First-principles data

r²SCAN+rVV10 gives W_3 cluster on the clean InP(110) surface (putative global minimum, including any reaction with the surface) (remark: may include a change of the surface itself; an atom lies within the surface; the lowest form lies wholly beneath the top layer; it reacts with the surface, and a lower structure may well be missing) a shortest W-W distance within the cluster of 2.47 Å, a net Bader charge on the cluster of 2.49 e, a net Hirshfeld spin moment on the cluster of 1.2 μB and an adhesion energy against the free cluster frozen in this shape (positive if bound) of 12.69 eV.